Calculated properties

According to r2SCAN meta-GGA, YFe3 in R-3m has a density of 6.75 g/cm3, an energy relative to competing phases of 28 meV atom⁻¹, a cohesive energy of the solid of 4.52 eV/atom and a D(E_F) of 0.58 per eV per atom.
According to r2SCAN meta-GGA, ZnAl2Se4 in Cmcm has a density of 5.16 g/cm3, an energy relative to competing phases of 278 meV atom⁻¹ and a cohesive energy of the solid of 3.39 eV/atom. When ZnAl2Se4 (chalcopyrite type, I-4) is measured, the density is 4.37 g/cm³.
At the PBEsol+DMFT at 600 K with a fixed double counting, paramagnetic level, Co7NiPt2 in P4/mmm (double counting: fixed, bands: pbesol, kelvin: 600) shows an E_g (DMFT, paramagnetic) of 0.0 eV, a DMFT mass enhancement 1/Z of 3.72, a Sommerfeld constant per formula unit calculated within DMFT of 375.9 mJ/(mol K²), a largest dynamically screened local magnetic moment along a single axis in the paramagnetic phase (DMFT) of 1.37 μB and a largest equal-time local moment along one axis in DMFT of 1.79 μB.
According to r2SCAN meta-GGA, Fe4Ti6GeC6As in Pmm2, orthorhombic has a shear modulus of 127 GPa and a Young's modulus (Y) of 312 GPa.
At the r2SCAN meta-GGA level, GaNi3Mn2 in P-3m1, trigonal (remark: the magnetic order is undecided) shows a net magnetic moment μ of 0.68 Bohr magnetons per atom.
At the r2SCAN+rVV10 level, BiBaS2F in Pmn21, orthorhombic shows a B_0 of 42 GPa.
At the HSE06 hybrid DFT level, MnPb2Si2O7Cl in P4bm, tetragonal shows a maximum local magnetic moment of 3.26 μB, a magnetization of 0.00 T and an energy change from FM to the most stable non-FM ordering of -30 meV per magnetic atom.
At the r2SCAN meta-GGA level, Cr3SnS8 in R-3m shows a density of 3.69 g/cm3, an energy relative to competing phases of 138 meV atom⁻¹, a cohesive energy of the solid of 3.73 eV/atom and a D(E_F) of 0.56 per eV per atom.